Computed values

Task: estimate the r²SCAN result for HfZn3 (space group P-3m1).
Answer: ρ 9.75 g/cm³, decomposition energy (negative if stable) 24 meV per atom, cohesive energy of the solid 2.91 eV/atom and DOS(EF) 0.50 per eV per atom

Q: What does HSE06 give for orthorhombic CaB2C2 (space group Cmce, orthorhombic)?
A: The computed minimum vertical gap between the valence and conduction bands is 1.15 eV.

Task: estimate the r²SCAN result for rhombohedral CaZnHf2N4 (space group R3m, rhombohedral).
Answer: formation energy -1.47 eV/atom

Q: What does r²SCAN give for GeReO4 (space group C2/m)?
A: The mean atomic volume is 10.1 Å3/atom.

Task: estimate the G0W0 from r²SCAN (with r²SCAN's spin-orbit coupling added) result for cubic PbZrO3 (space group Pm-3m, cubic).
Answer: computed Eg^dir (G0W0+SOC) 3.24 eV and computed Eg,dir − Eg (G0W0+SOC) 0.01 eV

Q: What does r²SCAN+U give for tetragonal AlRuVO5 (space group P4/nmm, tetragonal)?
A: The mean atomic volume is 12.2 Å3/atom.

Q: What does r²SCAN+rVV10 give for orthorhombic Pd5As3 (space group Amm2, orthorhombic)?
A: The mean atomic volume is 16.9 Å3/atom.

Task: estimate the r²SCAN+U result for CaCu2AuTc4O12 (space group Immm).
Answer: magnetic moment per atom 0.00 μ_B/atom

Q: What does r²SCAN give for orthorhombic MgFeGa (space group Pnma, orthorhombic) (remark: the magnetic order is undecided)?
A: The magnetic moment per atom is 0.79 μ_B/atom.

Task: estimate the r²SCAN result for the (210) surface plane of γ-Li3PO4.
Answer: ionization energy 6.15 eV

Q: What does HSE06 fit to orders give for cubic V2SiO4 (space group Fd-3m, cubic) (transition: Néel)?
A: The T_N^MF (HSE06, energy mapping) is 702 K and the θCW (HSE06, fit to magnetic configurations) is -2169 K.

Q: What does r²SCAN give for ThMn12-type TiBe12?
A: The formation energy is -0.16 eV/atom.

Q: What does r²SCAN+rVV10 give for orthorhombic SnS3 (space group Pnma, orthorhombic)?
A: The formation energy is -0.31 eV/atom.

Task: estimate the r²SCAN result for trigonal Co2In2Si3 (space group P3m1, trigonal).
Answer: formation energy -0.26 eV/atom

Task: estimate the r²SCAN result for YTiN (space group P63/mmc) (remark: the magnetic order is undecided).
Answer: magnetic moment per atom 0.17 μ_B/atom

Q: What does r²SCAN+rVV10 give for Th3IrH4O4 (space group P4/mbm)?
A: The magnetic moment per atom is 0.00 μ_B/atom.

Q: What does r²SCAN+U give for high-temperature V3O5 (space group C2/c)?
A: The formation energy is -2.50 eV/atom.
As measured, V3O5 (P2/c) has a formation enthalpy of -1933 kJ/mol, or -2.5043 eV/atom (298 K).

Q: What does HSE06 give for LiRuO3 (space group R3c)?
A: The computed minimum vertical gap between the valence and conduction bands is 1.81 eV.

Task: estimate the r²SCAN+rVV10 result for trigonal Sm2NiGeRu2O12 (space group P312, trigonal).
Answer: formation energy -2.01 eV/atom

Q: What does r²SCAN+rVV10 give for Y(C2N3)(CN2) (space group Pnma)?
A: The formation energy is -0.43 eV/atom.

Task: estimate the r²SCAN result for tetragonal RuRhAl2 (space group P4/mmm, tetragonal).
Answer: formation energy -0.98 eV/atom

Q: What does r²SCAN give for hexagonal Mg3VO4 (space group P63/mmc, hexagonal)?
A: The computed bandgap energy is 1.55 eV.

Q: What does r²SCAN+DMFT at 600 K with a fixed double counting give for rhombohedral MnAl3C3 (space group R3m, rhombohedral) (double counting: fixed, bands: r2scan, kelvin: 600)?
A: The magnetic-ion PDOS normalized to the total DOS at the poorer DMFT gap edge (0 when the gap is absent or determined by a wide band) is 0.00 %.

Task: estimate the HSE06+D3 result for rhombohedral ordered Mg0.2Zn0.8Te (space group R3m, rhombohedral).
Answer: mean atomic volume 28.4 Å3/atom